Calculations on a 2D sheet of monoclinic ordered Hf0.8Zr0.2Se2 [C2/m] (1 ML) with MS2 yield a VBM depth below vacuum of 5.82 eV.

With r2SCAN+rVV10, we obtain for the rhombohedral LiTl2TiCl6(10-10) surface [R-3] (4.0 Å slab) a VBM depth below vacuum of 4.68 eV.

Calculations on a 2D sheet of HfZrTiS6 with PBEsol yield a VBM depth below vacuum of 6.12 eV.

With LAK, we obtain for a neutral O vacancy (next to 2 Ge and 1 Pd) in a sheet of Pd2GeO6 (27-atom cell) (remark: doubtful) a VBM depth below vacuum of 6.97 eV.

Calculations on a sheet of ThSe2Cl2 [C2/m] (3 layers) with MGGAC yield a VBM depth below vacuum of 6.39 eV.

With PBEsol, we obtain for the (100) surface of KPdH [Cmcm] (10.9 Å film) a VBM depth below vacuum of 3.00 eV.

With WC, we obtain for the tetragonal Cs2CdGeTe4(100) surface [I-42m] (13.5 Å slab) a VBM depth below vacuum of 5.03 eV.

Calculations on the monoclinic LaHS2(010) surface [P2_1/m] (13.2 Å slab) with BLYP yield a VBM depth below vacuum of 5.36 eV.